1. VRb3F8 in P6_3mc: r2SCAN meta-GGA largest on-site spin moment 0.000 μ_B
2. Nb2Mn2Li2O9 in C2/c: PBE+U largest on-site spin moment 3.870 μ_B
3. Li2Fe3AsO8 in R-3m: PBE+U largest on-site spin moment 4.290 μ_B
4. Sr2LaRuO6 in R-3, +3% biaxial strain in the (11-20) plane: LAK largest on-site spin moment 2.135 μ_B
5. PaCl4 in I41/amd: DFT (PBEsol) largest on-site spin moment 0.880 μ_B
6. MoLiP2O8 in P2_1/c, under uniaxial strain of -3% in the [100] direction: DFT (PBE) largest on-site spin moment 0.852 μ_B, strain energy per atom 4.963 meV/atom, uniaxial normal stress (compression negative) -3.884 GPa
7. FeVCrO4 in Imma: r2SCAN meta-GGA largest on-site spin moment 3.700 μ_B
8. V2BiK3O8 in P-3m1: r2SCAN meta-GGA largest on-site spin moment 0.000 μ_B
9. CoCuAsO4 in Cmcm: PBE+U largest on-site spin moment 2.730 μ_B
10. Mn3Fe9O16 in Pmm2: PBE+U largest on-site spin moment 4.560 μ_B
11. V2SrNaO6 in P4/mmm: PBE+U largest on-site spin moment 0.680 μ_B
12. FeLiTl2F6 in P-3m1: r2SCAN meta-GGA largest on-site spin moment 4.231 μ_B